Simulation summary

Experimentally, K3Ta3Si2O13 (phase not stated) has a band gap of 4.1 eV (powder). HSE06 hybrid DFT gives K3Ta3Si2O13 (P-62m) a computed min. direct gap of 4.61 eV, a computed band gap in the presence of spin-orbit coupling of 4.58 eV and a computed direct band gap with SOC of 4.58 eV.
r2SCAN meta-GGA predicts that Pb3(SeO3)2Cl2 (C2/c) has an E above hull of 0.0 meV per atom, an E_coh of 3.75 eV per atom, a ρ_calc of 6.35 g/cm³ and an E_form (SOC) of -1.123 eV per atom.
r2SCAN meta-GGA predicts that K2CrHf2S6 (No. 12) has a magnitude of CQ(Cr) of 25.7 MHz, a highest nuclear quadrupole resonance frequency of chromium of 13.0 MHz, an EFG Vzz (Hf) of -6.05 ×10²¹ V/m², a Hf-site field-gradient asymmetry parameter of 0.19, a magnitude of CQ(Hf) of 493 MHz and a highest nuclear quadrupole resonance frequency of hafnium of 105 MHz.
r2SCAN meta-GGA predicts that ScNb2Ru3 (No. 123) has a magnetic moment of 0.04 Bohr magnetons per atom.
r2SCAN meta-GGA gives BaSr2CaRh (P4/mmm) an imaginary part of the interband dielectric function at 0.5 eV of 40, an imaginary part of the interband dielectric function at 0.75 eV of 27, an imaginary part of the interband dielectric function at 1 eV of 19, an imaginary part of the interband dielectric function at 1.25 eV of 17, an imaginary part of the interband dielectric function at 1.5 eV of 12 and an imaginary part of the interband dielectric function at 2 eV of 11.
HSE06 hybrid DFT gives KSr2OsO5 (No. 71) a computed band-gap energy of 2.60 eV.
r2SCAN meta-GGA gives Ti3Cu2Zn3 (No. 71) a magnetic moment of 0.00 Bohr magnetons per atom.
r2SCAN meta-GGA predicts that Ca8CuGa2 (No. 12) has an E_form of -0.21 eV per atom.
r2SCAN meta-GGA predicts that beta-Rb2CO3 (Pnma) has a bulk modulus B of 16.7 GPa.
r2SCAN meta-GGA gives ScPd5Zn4 (No. 123) an EFG Vzz (Sc) of 1.55 ×10²¹ V/m², a Sc-site field-gradient asymmetry parameter of 0.00, a magnitude of CQ(Sc) of 8.26 MHz and a highest nuclear quadrupole resonance frequency of scandium of 1.77 MHz.
r2SCAN meta-GGA gives KBaZnF6 (P312) an E_form of -2.87 eV per atom.
r2SCAN+rVV10 predicts that Rb2LiScCl6 (Fm-3m) has an avg. Bader charge (Rb) of 0.88 e, an avg. Bader charge (Li) of 0.92 e, an avg. Bader charge (Sc) of 2.02 e and an avg. Bader charge (Cl) of -0.78 e.
r2SCAN+rVV10 gives KAuI6 (P-1) a closest Au–I contact distance of 2.65 Å, a NN I–I separation of 2.81 Å and a closest K–I contact distance of 3.57 Å.
r2SCAN meta-GGA predicts that In16Sn12Bi (No. 8) has a 5s orbital population per In atom (occupied states) of 1.3, an In 5s-band center vs. EF (occupied states) of -4.79 eV, a 5p orbital population per In atom (occupied states) of 1.7, an In 5p-band center vs. EF (occupied states) of -3.56 eV, a 5s orbital population per Sn atom (occupied states) of 1.5 and a Sn 5s-band center vs. EF (occupied states) of -6.83 eV.
r2SCAN meta-GGA gives Ti3Au4Al2 (No. 164) an absorption cross section per unit volume of a small sphere in water from 400 to 700 nm of 14 μm²/μm³ and an absorption cross section per unit volume of a small sphere in water from 700 to 1350 nm of 4.7 μm²/μm³.
r2SCAN+U+rVV10 predicts that RbMnBr2Cl (No. 166) has an effective mass of electrons of 3.00 m0.
HSE06 hybrid DFT gives KTP-type AgTiO(PO4) a computed min. direct gap of 4.20 eV and a computed band gap in the presence of spin-orbit coupling of 4.10 eV.
r2SCAN meta-GGA gives La6CoIn (No. 12) an unscreened Drude plasma frequency ħω_p of 2.39 eV, a lowest bare plasma energy over all polarisations of 2.26 eV, an energy of the lowest-lying plasmon of 10.11 eV, a −ε′/ε″ (633 nm) of 0.40, an αs (opaque sample) of 36 % and a visible light transmittance of a 10 nm film of 25 %.
r2SCAN meta-GGA predicts that RhInSn2 (No. 63) has an avg. Bader charge (Rh) of -0.89 e, an avg. Bader charge (In) of 0.48 e and an avg. Bader charge (Sn) of 0.21 e.
r2SCAN meta-GGA predicts that YPd7Sb2 (No. 139) has an imaginary part of the interband dielectric function at 0.5 eV of 38, an imaginary part of the interband dielectric function at 0.75 eV of 30, an imaginary part of the interband dielectric function at 1 eV of 28, an imaginary part of the interband dielectric function at 1.25 eV of 21, an imaginary part of the interband dielectric function at 1.5 eV of 23 and an imaginary part of the interband dielectric function at 2 eV of 25.
r2SCAN+rVV10 shifted to the HSE06 gap predicts that C15H14BrNO3 (P-1) has a lowest photon energy with direct absorption coefficient α_dir ≥ 1 μm⁻¹ of 3.61 eV, a computed absorption onset relative to the band gap of 0.06 eV, a lowest photon energy with direct absorption coefficient α_dir ≥ 10 μm⁻¹ of 3.69 eV, a direct absorption coefficient at 589 nm of 0.00 per μm and a photovoltaic efficiency limit of a 0.5 μm film from direct optical transitions of 0.9 %.
r2SCAN meta-GGA gives Ca2Cu2Al (No. 71) a mean Bader atomic volume of calcium of 15.1 Å³, a mean Bader atomic volume of copper of 25.6 Å³ and a mean Bader atomic volume of aluminum of 23.9 Å³.
r2SCAN meta-GGA gives Y4ScS7 (No. 8) a bulk modulus of 84 GPa.
r2SCAN meta-GGA gives ScFe2Ge2 (No. 139) a g(EF) of 0.37 per eV per atom.